Simulation summary

formula, space group, case, method, result
Co3F8Zn, "P2/m, monoclinic", "+3% strain along the [010] axis, no transverse cell relaxation", DFT (PBE), largest local magnetic moment (spin contribution) 2.710 μ_B; energy difference ΔE with respect to the unstrained lattice 5.162 meV per atom; uniaxial stress σ (positive in tension) 5.149 GPa
InAlN2, P3m1, -, DFT (PBEsol), mass density 5.467 g/cm^3; average nearest-neighbour interatomic distance 1.953 Å; length of lattice vector a 3.307 Å; c lattice constant 5.447 Å; mean distance between the Al site and its first-shell neighbors 1.866 Å